silanol-terminated SiO2(101) in the α-cristobalite structure, αOH = 4.9 OH/nm² (single silanols only), reaction O-SbCl2* + Se(SiMe3)2 → O-SbCl(Se(SiMe3))* + SiMe3Cl (ligand swap with a co-reactant; following O-H* + SbCl3 → O-SbCl2* + HCl; the grafted Sb is bonded to one O of the surface), 1.63 nm² simulation cell by transition-state theory on HSE06-D3(BJ)//r2SCAN+rVV10 (remark: not checked against measurements; a higher saddle may lie on the way) → log10 of the rate constant of crossing the barrier in s⁻¹ (from the adsorbed state, 100 °C) -4.8, log10 of the rate constant of crossing the barrier in s⁻¹ (from the adsorbed state, 200 °C) -1.4, log10 of the rate constant of crossing the barrier in s⁻¹ (from the adsorbed state, 300 °C) 0.9, log10 of the rate constant of crossing the barrier in s⁻¹ (from the adsorbed state, 400 °C) 2.4